Simulation summary

Al3AsSb2 in P3m1 was studied in r2SCAN (remark: doubtful: it includes the strain energy of another functional's geometry), where its heat of formation equals -0.35 eV atom⁻¹.